Computed values

r²SCAN predicts that the (10-11) hexagonal close-packed technetium surface (terminated by Tc over Tc) has an outer atoms move out from slab middle (Tc) of -0.09 Å. r2SCAN+rVV10 predicts that the (10-11) surface of SrHfSb2 in R-3m (ending in half a plane of Sr over Sb) has a tensile surface stress averaged over directions of 0.6 N/m. r2SCAN with HSE06 band edges gives an O-site vacancy in Li2TaNbO6 in #99 (Wyck. 1a, frac. coords. 0 0 0.71, most defect-favoring growth limit) (remark: further charges may be stable; The perfect crystal gains by a distortion that a defect or a carrier set off in another calculation, so it is probably unstable at 0 K, and these numbers are for the undistorted form) a formation energy with Fermi level in mid gap of -2.01 eV. r²SCAN gives a neutral Ba-site vacancy in BaCr2As2 in #139 (μ_Ba at the Ba-rich limit) a formation energy of 3.83 eV.